crystal; symmetry; system; measured; functional; computed minimum vertical band gap [eV]
(010) CdHg4Te5 surface; No. 44; 11.5 Å thick layer; bulk Hg0.8Cd0.2Te (alloy, F-43m): band gap = 0.16 eV (298 K, optical absorption); HSE06 hybrid DFT; 1.312
CdAs2 (cadmium diarsenide); No. 92; -; -; r2SCAN meta-GGA; 1.127
(100) AgCuAl2Te4 surface; No. 121; 6.1 Å thick layer; -; HSEsol; 1.441
In4GaP4Sb; Imm2; (010) surface, 4.2 Å film; -; HSE06 hybrid DFT; 1.249